First-principles data

We ran PBE on hexagonal V<sub>2</sub>TaN<sub>3</sub> (P-6m2) (using the TaNb<sub>2</sub>N<sub>3</sub> cell parameters) and found that its theoretical energy gap is 0.00 eV.